Computed values

rev-vdW-DF2 predicts that a 3-atom Pd cluster on α-cristobalite SiO2(101) at 4.9 F nm⁻² (lowest form found, unreacted with the surface) (remark: the same calculation in r2SCAN+rVV10 missed its lab check) has a formation energy per atom with respect to bulk metal of 2.55 eV and an E_b = (E_slab + n E_atom − E_cluster/slab)/n of 1.47 eV. r2SCAN+rVV10 predicts that a 6-atom magnesium cluster on the bare (0001) face of β-Si3N4 (lowest form found, unreacted with the surface) (remark: this method missed its lab check; the surface is metastable, as it has a lower form; the flat form isn't level) has a formation energy per atom with respect to bulk metal of -1.34 eV, an E_b = (E_slab + n E_atom − E_cluster/slab)/n of 3.16 eV, a binding energy relative to separate adsorbed clusters of 4 and 2 atoms (positive if bound) of -1.86 eV and a binding energy relative to separate adsorbed clusters of 3 and 3 atoms (positive if bound) of -1.69 eV.